Compound  Symmetry  System  Theory  Remark  Result
ScIn2Al2N5  R3m  Al-site Cd (site 1 of 2), x_Cd = 16.7%  r2SCAN  doubtful: the moment doesn't fit the electron count, so bands are partly filled on this k-mesh  cell spin magnetic moment 0.718 μ_B; maximum site-projected spin moment 0.111 μ_B
Al4P3Sb  P1  P-site Si (site 2 of 3), sublattice concentration 1/12  r2SCAN+D3(BJ)  doubtful  cell spin magnetic moment 0.333 μ_B; maximum site-projected spin moment 0.034 μ_B
BSbO4  I-4  neutral Sb vacancy, supercell size: 24 atoms  r2SCAN+D4  -  cell spin magnetic moment 5 μ_B; maximum site-projected spin moment 1.017 μ_B
Zr2GeSiO8  I-4  neutral Zr vacancy (site 1 of 2), supercell size: 24 atoms  PBE  -  cell spin magnetic moment 3.999 μ_B; maximum site-projected spin moment 0.631 μ_B
IGZO  R3m  neutral In vacancy, supercell size: 28 atoms  r2SCAN  -  cell spin magnetic moment 3 μ_B; maximum site-projected spin moment 0.478 μ_B
magnesium metavanadate  Amm2  neutral O vacancy (1-fold site), supercell size: 36 atoms  PBEsol  -  cell spin magnetic moment 1.911 μ_B
In3P2As  P3m1  P-site Ge (site 1 of 2), x_Ge = 12.5%  PBEsol  doubtful  cell spin magnetic moment 0.166 μ_B; maximum site-projected spin moment 0.021 μ_B
InGaTe2  -  neutral In vacancy (site 2 of 2) in a sheet, supercell size: 36 atoms  PBE  -  cell spin magnetic moment 1 μ_B; maximum site-projected spin moment 0.118 μ_B
MgH2O2  -  Li substituting for Mg in a sheet, 1 in 7  PBEsol  -  cell spin magnetic moment 1 μ_B; maximum site-projected spin moment 0.092 μ_B
GeSnO4  P2_1/c  neutral Ge vacancy, supercell size: 36 atoms  r2SCAN  -  cell spin magnetic moment 4 μ_B; maximum site-projected spin moment 0.591 μ_B
Hf2ZrSnO8  Pmmm  neutral O vacancy (next to 2 Hf and 1 Zr), 24-atom cell  vdW-DF  doubtful  cell spin magnetic moment 0.220 μ_B; maximum site-projected spin moment 0.060 μ_B
Ba2TiPbO6  Fm-3m  O-site N, x_N = 16.7%  PBEsol  -  cell spin magnetic moment 1 μ_B; maximum site-projected spin moment 0.540 μ_B